Computed values

Si: silicon with 2 C and 1 O added, and 1 Si removed, structure 0ca7ec by r2SCAN -> E − E_start -1.35 eV